Calculated properties

Within HSE06 + Boltzmann transport with a constant mean free path, NiAs-type BiNi (geometry optimized at the r²SCAN level) (remark: the same calculation in r2SCAN missed its lab check) is found to have an apparent carrier density from the size of the mean Hall coefficient at 295 K of 5.99 ×10²² cm⁻³ and a Hall mobility at 295 K per nm of mean free path of 1.09 cm²/(V s).

Within r²SCAN + Boltzmann transport with a constant mean free path, CdPdCa [Pnma, No. 62] (crystal structure from r2SCAN, cell edges b, a, c in order of increasing length) (remark: this method missed its lab check) is found to have an apparent carrier density from the size of the mean Hall coefficient at 295 K of 3.78 ×10²² cm⁻³ and a Hall mobility at 295 K per nm of mean free path of 1.06 cm²/(V s).

MoTe2 [P21/m] (r2SCAN structure, axes b < a < c) was studied in HSE06 + Boltzmann transport with a constant mean free path (remark: the same calculation in r2SCAN missed its lab check; without dispersion, so weakly bound layers or chains may lie too far apart; its Fermi surface is small, so slight doping could change this greatly; so anisotropic that a polycrystal's value can lie far from the mean), where its apparent carrier density from the size of the mean Hall coefficient at 295 K equals 0.0758 ×10²² cm⁻³ and its Hall mobility at 295 K per nm of mean free path equals 4.04 cm²/(V s).

Within LAK + Boltzmann transport with a constant mean free path, Ga8Ag3Y3 [Immm, No. 71] (relaxed using the r2SCAN functional, a the shortest axis and c the longest) (remark: the same calculation in r2SCAN missed its lab check) is found to have an apparent carrier density from the size of the mean Hall coefficient at 295 K of 0.550 ×10²² cm⁻³ and a Hall mobility at 295 K per nm of mean free path of 3.43 cm²/(V s).

CdI2-type RhTe2 (geometry optimized at the r²SCAN level) was studied in PBEsol + Boltzmann transport with a constant mean free path (remark: the same calculation in r2SCAN missed its lab check; without dispersion, so weakly bound layers or chains may lie too far apart), where its apparent carrier density from the size of the mean Hall coefficient at 295 K equals 3.12 ×10²² cm⁻³ and its Hall mobility at 295 K per nm of mean free path equals 1.45 cm²/(V s).

Within LAK + Boltzmann transport with a constant mean free path, SrTl [Pm-3m] (r2SCAN structure) (remark: the same calculation in r2SCAN missed its lab check) is found to have an apparent carrier density from the size of the mean Hall coefficient at 295 K of 9.41 ×10²² cm⁻³ and a Hall mobility at 295 K per nm of mean free path of 0.488 cm²/(V s).

SnIrZr [P-62m, No. 189] (geometry optimized at the r²SCAN level) was studied in r²SCAN + Boltzmann transport with a constant mean free path (remark: this method missed its lab check; so anisotropic that a polycrystal's value can lie far from the mean; numerically unsure, as it hardly conducts in one direction), where its apparent carrier density from the size of the mean Hall coefficient at 295 K equals 0.107 ×10²² cm⁻³.

D03 Mg3La (geometry optimized at the r²SCAN level) was studied in LAK + Boltzmann transport with a constant mean free path (remark: the same calculation in r2SCAN missed its lab check), where its apparent carrier density from the size of the mean Hall coefficient at 295 K equals 2.98 ×10²² cm⁻³ and its Hall mobility at 295 K per nm of mean free path equals 1.17 cm²/(V s).

Within HSE06 + Boltzmann transport with a constant mean free path, Ir2Mg [P6_3/mmc, No. 194] (geometry optimized at the r²SCAN level) (remark: the same calculation in r2SCAN missed its lab check) is found to have an apparent carrier density from the size of the mean Hall coefficient at 295 K of 2.43 ×10²² cm⁻³ and a Hall mobility at 295 K per nm of mean free path of 2.43 cm²/(V s).

Within PBEsol + Boltzmann transport with a constant mean free path, Nb2Te3 [C2/m] (r2SCAN structure, axes b < c < a) (remark: the same calculation in r2SCAN missed its lab check; without dispersion, so weakly bound layers or chains may lie too far apart; the mean Hall coefficient's sign depends on the scattering that is assumed; so anisotropic that a polycrystal's value can lie far from the mean) is found to have an apparent carrier density from the size of the mean Hall coefficient at 295 K of 1.45 ×10²² cm⁻³ and a Hall mobility at 295 K per nm of mean free path of 0.907 cm²/(V s).

Heusler Rh2CuSn [Fm-3m] (r2SCAN structure) was studied in r²SCAN + Boltzmann transport with a constant mean free path (remark: this method missed its lab check), where its apparent carrier density from the size of the mean Hall coefficient at 295 K equals 1.47 ×10²² cm⁻³ and its Hall mobility at 295 K per nm of mean free path equals 3.16 cm²/(V s).

Within r²SCAN+SOC + Boltzmann transport with a constant mean free path, Pb3Ba5 [I4/mcm, No. 140] (geometry optimized at the r²SCAN level) (remark: the same calculation in r2SCAN missed its lab check; the structure isn't fully relaxed; so anisotropic that a polycrystal's value can lie far from the mean) is found to have an apparent carrier density from the size of the mean Hall coefficient at 295 K of 0.234 ×10²² cm⁻³ and a Hall mobility at 295 K per nm of mean free path of 2.37 cm²/(V s).

Zn4Pd4La3 [Immm, No. 71] (relaxed using the r2SCAN functional, a the shortest axis and c the longest) was studied in LAK + Boltzmann transport with a constant mean free path (remark: the same calculation in r2SCAN missed its lab check), where its apparent carrier density from the size of the mean Hall coefficient at 295 K equals 3.34 ×10²² cm⁻³ and its Hall mobility at 295 K per nm of mean free path equals 1.04 cm²/(V s).

MAX-phase AlTi2N (geometry optimized at the r²SCAN level) was studied in r²SCAN + Boltzmann transport with a constant mean free path (remark: this method missed its lab check; the bands' parts of the mean Hall coefficient nearly cancel, so unequal scattering could change even its sign), where its apparent carrier density from the size of the mean Hall coefficient at 295 K equals 6.55 ×10²² cm⁻³ and its Hall mobility at 295 K per nm of mean free path equals 0.692 cm²/(V s).

PtBaSi [P2_13, No. 198] (geometry optimized at the r²SCAN level) was studied in LAK + Boltzmann transport with a constant mean free path (remark: the same calculation in r2SCAN missed its lab check), where its apparent carrier density from the size of the mean Hall coefficient at 295 K equals 0.462 ×10²² cm⁻³ and its Hall mobility at 295 K per nm of mean free path equals 3.15 cm²/(V s).

OsLa3 [Pnma, No. 62] (relaxed using the r2SCAN functional, c the shortest axis and b the longest) was studied in r²SCAN + Boltzmann transport with a constant mean free path (remark: this method missed its lab check; the bands' parts of the mean Hall coefficient nearly cancel, so unequal scattering could change even its sign), where its apparent carrier density from the size of the mean Hall coefficient at 295 K equals 1.11 ×10²² cm⁻³ and its Hall mobility at 295 K per nm of mean free path equals 1.69 cm²/(V s).

Within r²SCAN+SOC + Boltzmann transport with a constant mean free path, TiCuGe [Pnma] (r2SCAN structure, axes b < a < c) (remark: the same calculation in r2SCAN missed its lab check) is found to have an apparent carrier density from the size of the mean Hall coefficient at 295 K of 2.80 ×10²² cm⁻³ and a Hall mobility at 295 K per nm of mean free path of 1.14 cm²/(V s).

Zr3Te [I-4, No. 82] (geometry optimized at the r²SCAN level) was studied in HSE06 + Boltzmann transport with a constant mean free path (remark: the same calculation in r2SCAN missed its lab check), where its apparent carrier density from the size of the mean Hall coefficient at 295 K equals 1.89 ×10²² cm⁻³ and its Hall mobility at 295 K per nm of mean free path equals 0.694 cm²/(V s).

ZnSrSb2 [Pnma, No. 62] (r2SCAN-relaxed structure, b < c < a) was studied in HSE06 + Boltzmann transport with a constant mean free path (remark: the same calculation in r2SCAN missed its lab check; without dispersion, so weakly bound layers or chains may lie too far apart; its Fermi surface is small, so slight doping could change this greatly), where its apparent carrier density from the size of the mean Hall coefficient at 295 K equals 0.0214 ×10²² cm⁻³ and its Hall mobility at 295 K per nm of mean free path equals 7.15 cm²/(V s).

Tl3Ca7N2 [Cmmm, No. 65] (relaxed using the r2SCAN functional, c the shortest axis and b the longest) was studied in LAK + Boltzmann transport with a constant mean free path (remark: the same calculation in r2SCAN missed its lab check; may not be converged; so anisotropic that a polycrystal's value can lie far from the mean), where its apparent carrier density from the size of the mean Hall coefficient at 295 K equals 1.38 ×10²² cm⁻³ and its Hall mobility at 295 K per nm of mean free path equals 1.98 cm²/(V s).

Within r²SCAN+SOC + Boltzmann transport with a constant mean free path, CsCl-type PdLu (geometry optimized at the r²SCAN level) (remark: the same calculation in r2SCAN missed its lab check) is found to have an apparent carrier density from the size of the mean Hall coefficient at 295 K of 9.55 ×10²² cm⁻³ and a Hall mobility at 295 K per nm of mean free path of 0.768 cm²/(V s).

RuLaGe3 [I4mm, No. 107] (geometry optimized at the r²SCAN level) was studied in LAK + Boltzmann transport with a constant mean free path (remark: the same calculation in r2SCAN missed its lab check), where its apparent carrier density from the size of the mean Hall coefficient at 295 K equals 12.0 ×10²² cm⁻³ and its Hall mobility at 295 K per nm of mean free path equals 0.286 cm²/(V s).

LiBi [P4/mmm] (r2SCAN structure) was studied in HSE06 + Boltzmann transport with a constant mean free path (remark: the same calculation in r2SCAN missed its lab check; so anisotropic that a polycrystal's value can lie far from the mean), where its apparent carrier density from the size of the mean Hall coefficient at 295 K equals 7.31 ×10²² cm⁻³ and its Hall mobility at 295 K per nm of mean free path equals 0.836 cm²/(V s).

Within LAK + Boltzmann transport with a constant mean free path, Pb2BiAuTe2S3 [Pmmn] (r2SCAN structure, axes a < c < b) (remark: the same calculation in r2SCAN missed its lab check; without dispersion, so weakly bound layers or chains may lie too far apart; so anisotropic that a polycrystal's value can lie far from the mean; numerically unsure, as it hardly conducts in one direction) is found to have an apparent carrier density from the size of the mean Hall coefficient at 295 K of 1.47 ×10²² cm⁻³.